{"compound": "ordered Si1.5Ge0.5C", "space_group": "I-4m2", "system": "(100) surface plane, 9.8 Å thick layer", "method": "PBEsol", "remark": "doubtful: the k-mesh, or the interpolation on it, may be too coarse", "E_vac − EF [eV]": 4.5}
{"compound": "rock-salt SnAs", "space_group": "Fm-3m", "system": "(001) surface, 14.3 Å film", "method": "PBEsol", "E_vac − EF [eV]": 4.3}
{"compound": "RuNiGe2", "space_group": "P21", "system": "(001) surface plane, 9.5 Å thick layer", "method": "PBEsol", "E_vac − EF [eV]": 4.6}
{"compound": "MgAg2", "space_group": "Cmcm", "system": "(001) surface plane, 9.5 Å thick layer", "method": "PBE", "remark": "doubtful: the k-mesh, or the interpolation on it, may be too coarse", "E_vac − EF [eV]": 4.2}
{"compound": "ScGaS3", "space_group": "P3m1", "system": "sheet, 3 layers", "method": "r2SCAN", "remark": "doubtful", "E_vac − EF [eV]": 7.5}
{"compound": "CrB-type strontium monosilicide", "system": "(001) surface plane, 8.1 Å thick layer", "method": "r²SCAN+rVV10", "E_vac − EF [eV]": 3.1}
{"compound": "B2 ScRu", "system": "(110) surface plane, 9.1 Å thick layer", "method": "PBE", "E_vac − EF [eV]": 4.0}
{"compound": "B1 lanthanum arsenide", "system": "(110) surface plane, 19.7 Å thick layer", "method": "PBE", "E_vac − EF [eV]": 3.4}
{"compound": "hexagonal nickel selenide", "space_group": "P63/mmc", "system": "(10-10) surface plane, 9.5 Å thick layer", "method": "r2SCAN", "E_vac − EF [eV]": 5.2}
{"compound": "HfTiS2Se2", "system": "nanosheet", "method": "LDA", "remark": "doubtful", "E_vac − EF [eV]": 5.7}
{"compound": "NbWS4", "space_group": "C2/m", "system": "sheet, 2 layers", "method": "r²SCAN+rVV10", "E_vac − EF [eV]": 6.1}
{"compound": "As2Te3 (arsenic telluride)", "system": "selenium-for-arsenic substitution (6-fold site) in a sheet, 1/12 substitution", "method": "PBE+rVV10L", "E_vac − EF [eV]": 4.1}
{"compound": "Sn4Ge3", "space_group": "C2/m", "system": "(001) surface, 18.5 Å film", "method": "r2SCAN", "E_vac − EF [eV]": 4.3}
{"compound": "Ni2In3", "system": "film with its surfaces parallel to the (0001) planes, ~11 Å thick", "method": "PBEsol", "E_vac − EF [eV]": 4.2}
{"compound": "bcc indium", "system": "(001) surface plane, 5.7 Å thick layer", "method": "PBE", "E_vac − EF [eV]": 4.0, "observed": "In (tetragonal, In type, I4/mmm): work function 4.08 eV"}
{"compound": "β-Sn", "space_group": "I41/amd", "system": "(110) surface, 8.4 Å film", "method": "LDA", "E_vac − EF [eV]": 4.7, "observed": "Sn (A5, I41/amd): work function 4.31 eV (photoelectric)"}